## KCNS (space group Pbcm, orthorhombic), P at the N position (PN), 1 out of 8
r²SCANh results
computed largest E_g near the Fermi energy: 3.679 eV
computed energy gap between occupied and unoccupied states: 3.679 eV

## SrGaAl₂Si (space group P3̄m1, trigonal)
PBEsol results
electronic density of states near the Fermi level (within about 0.4 eV): 0.328 states/eV per atom